ZnGeN<sub>2</sub> (11-20) surface (R3m), 9.7 Å film by HSE06+D3(BJ) → calculated bandgap energy 1.2 eV [expt.: bulk ZnGeN2 (Pna21): band gap 3.3 eV (approximate value)]
wurtzite AlSb (10-10) surface (P6<sub>3</sub>mc), 3.8 Å film by HSE06@PBE → calculated bandgap energy 2.5 eV [expt.: bulk AlSb (phase not stated): band gap 1.6 eV (indirect, conduction minimum near X)]